Ag atom dissolved interstitially in amorphous Ta39Al14N47, geometry-optimized from the largest cavities, site average by r2SCAN (remark: this method missed its lab check; a learned potential made the glass; other atoms move most in some hops; single hops understate the barrier to diffusion) => minimum migration energy for one hop 1.39 eV, E_sol(TS) of the lowest-barrier hop, ref. bulk Ag 3.84 eV
an extra Ga atom in amorphous Zr41Si11N48, relaxed from the largest voids, mean over sites by PBEsol on r²SCAN geometries (remark: the same calculation in r2SCAN missed its lab check; a learned potential made the glass; the glass settled further at some sites; some hops end in hardly any well; single hops understate the barrier to diffusion) => minimum migration energy for one hop 1.10 eV, E_sol(TS) of the lowest-barrier hop, ref. bulk Ga 1.52 eV
K atom dissolved interstitially in amorphous Ti35Al15N50, geometry-optimized from the largest cavities, site average by RPBE on r²SCAN geometries (remark: the same calculation in r2SCAN missed its lab check; a learned potential made the glass; single hops understate the barrier to diffusion) => minimum migration energy for one hop 1.87 eV, E_sol(TS) of the lowest-barrier hop, ref. bulk K 4.37 eV
Sb atom dissolved interstitially in amorphous Ta50C25N25, geometry-optimized from the largest cavities, site average by PBEsol on r²SCAN geometries (remark: the same calculation in r2SCAN missed its lab check; a learned potential made the glass; other atoms move most in some hops; single hops understate the barrier to diffusion) => minimum migration energy for one hop 2.49 eV, E_sol(TS) of the lowest-barrier hop, ref. bulk Sb 4.16 eV
K atom dissolved interstitially in amorphous Ru70Ta30, geometry-optimized from the largest cavities, site average by RPBE on r²SCAN geometries (remark: the same calculation in r2SCAN missed its lab check; a learned potential made the glass; other atoms move most in some hops; single hops understate the barrier to diffusion) => minimum migration energy for one hop 1.69 eV
Ti atom dissolved interstitially in amorphous Hf41Si11N48, geometry-optimized from the largest cavities, site average by r2SCAN (remark: this method missed its lab check; a learned potential made the glass; some hops end in hardly any well; single hops understate the barrier to diffusion) => minimum migration energy for one hop 1.26 eV, E_sol(TS) of the lowest-barrier hop, ref. bulk Ti 1.14 eV
Ge atom dissolved interstitially in amorphous Ru70Ta30, geometry-optimized from the largest cavities, site average by RPBE on r²SCAN geometries (remark: the same calculation in r2SCAN missed its lab check; a learned potential made the glass; other atoms move most in some hops; single hops understate the barrier to diffusion) => minimum migration energy for one hop 1.22 eV
an extra Li atom in amorphous TiB2, relaxed from the largest voids, mean over sites by RPBE on r²SCAN geometries (remark: the same calculation in r2SCAN missed its lab check; a learned potential made the glass; the glass settled further at some sites; some hops end in hardly any well; single hops understate the barrier to diffusion) => minimum migration energy for one hop 1.87 eV, E_sol(TS) of the lowest-barrier hop, ref. bulk Li 1.67 eV
Sn atom dissolved interstitially in amorphous Ta39Al14N47, geometry-optimized from the largest cavities, site average by RPBE on r²SCAN geometries (remark: the same calculation in r2SCAN missed its lab check; a learned potential made the glass; single hops understate the barrier to diffusion) => minimum migration energy for one hop 1.83 eV, E_sol(TS) of the lowest-barrier hop, ref. bulk Sn 4.39 eV
Be atom dissolved interstitially in amorphous TiB2, geometry-optimized from the largest cavities, site average by PBEsol on r²SCAN geometries (remark: the same calculation in r2SCAN missed its lab check; a learned potential made the glass; the glass settled further at some sites; other atoms move most in some hops; single hops understate the barrier to diffusion) => minimum migration energy for one hop 0.81 eV, E_sol(TS) of the lowest-barrier hop, ref. bulk Be 0.61 eV
Ti atom dissolved interstitially in amorphous Pd80Si20, geometry-optimized from the largest cavities, site average by RPBE on r²SCAN geometries (remark: the same calculation in r2SCAN missed its lab check; a learned potential made the glass; other atoms move most in some hops; single hops understate the barrier to diffusion) => minimum migration energy for one hop 0.69 eV
Be atom dissolved interstitially in amorphous W36Si14N50, geometry-optimized from the largest cavities, site average by RPBE on r²SCAN geometries (remark: the same calculation in r2SCAN missed its lab check; a learned potential made the glass; single hops understate the barrier to diffusion) => minimum migration energy for one hop 0.81 eV, E_sol(TS) of the lowest-barrier hop, ref. bulk Be 0.15 eV
Ti atom dissolved interstitially in amorphous ZrB2, geometry-optimized from the largest cavities, site average by PBEsol on r²SCAN geometries (remark: the same calculation in r2SCAN missed its lab check; a learned potential made the glass; some hops end in hardly any well; single hops understate the barrier to diffusion) => minimum migration energy for one hop 2.49 eV, E_sol(TS) of the lowest-barrier hop, ref. bulk Ti 2.33 eV
Y atom dissolved interstitially in amorphous W2N, geometry-optimized from the largest cavities, site average by RPBE on r²SCAN geometries (remark: the same calculation in r2SCAN missed its lab check; a learned potential made the glass; a lower path may be missing; single hops understate the barrier to diffusion) => minimum migration energy for one hop 2.22 eV